Calculated properties

## InS (indium(II) sulfide) (No. 58)
r²SCAN results
theoretical density: 4.88 g/cm³
energy relative to competing phases: -37 meV atom⁻¹
E_coh per atom: 3.37 eV atom⁻¹
measured: density = 5.18 g/cm³

## Sr2Si3O8 (No. 14)
HSE06 results
total magnetic moment per atom: 0.0 μB per atom

## PtGe3O8 (No. 12)
r²SCAN results
formation enthalpy: -1.5 eV atom⁻¹

## ScTi6Ru7 (No. 148)
r²SCAN results
K_0: 216 GPa

## Ca4As2Se (No. 122)
HSE06 results
computed bandgap energy: 2.4 eV

## MgCdZn3O5 (No. 33)
HSE06 results
volume: 13 A^3/atom

## γ-calcium orthosilicate
the study of doping limits (r²SCAN, against HSE06's band edges) results
E_CBM − E_pin for n-type doping: 0.00 eV
p-type doping limit relative to the valence band maximum: 0.61 eV

## W3TeO12 (No. 1)
r²SCAN results
theoretical density: 7.16 g/cm³
energy relative to competing phases: 15 meV atom⁻¹
E_coh per atom: 5.72 eV atom⁻¹